Sc2SiTe (space group R-3m, #166), (10-10)-oriented surface, t_film = 6.8 Å by LDA (remark: doubtful: it includes the strain energy of another functional's geometry) → surface energy γ 1.04 J m-2
YbCr2Si2 (space group I4/mmm, #139), (100)-oriented surface, t_film = 3.7 Å by r2SCAN (remark: doubtful) → surface energy γ 1.40 J m-2
Al2BAs3 (space group Imm2, #44), (010)-oriented surface, t_film = 22.8 Å by optPBE-vdW → surface energy γ 1.05 J m-2
Rh8Al (space group I4/mmm), (110) surface, 11.3 Å film by PET-OMAD-S (machine-learned potential) → surface energy γ 2.47 J m-2
wurtzite AlP (space group P63mc, #186), (11-20)-oriented surface, t_film = 7.7 Å by LDA (remark: doubtful: it includes the strain energy of another functional's geometry) → surface energy γ 0.98 J m-2
YRh2PdGa4 (space group R-3m, #166), (11-20)-oriented surface, t_film = 10.5 Å by WC (remark: doubtful: it includes the strain energy of another functional's geometry) → surface energy γ 1.48 J m-2
GaAlAsSb (space group Pmm2, #25), (100)-oriented surface, t_film = 10.5 Å by WC (remark: doubtful: it includes the strain energy of another functional's geometry) → surface energy γ 0.69 J m-2
Heusler ZrNi2In (space group Fm-3m), (110) surface, 6.6 Å film by PBEsol → surface energy γ 1.71 J m-2
Pt7Ag5 (space group P2/m, #10), (100)-oriented surface, t_film = 17.8 Å by EAM (force field) → surface energy γ 2.11 J m-2
Ti2TaGe (space group P4/mmm), (110) surface, 4.7 Å film by r2SCAN → surface energy γ 1.94 J m-2
Sn4S5 (space group I4/m, #87), (001)-oriented surface, t_film = 8.3 Å by PET-OMAD-S (machine-learned potential) → surface energy γ 0.29 J m-2
BaIn4Ge2 (space group P42/mnm, #136), (001)-oriented surface, t_film = 4.5 Å by HSE06 (remark: doubtful: it includes the strain energy of another functional's geometry) → surface energy γ 0.47 J m-2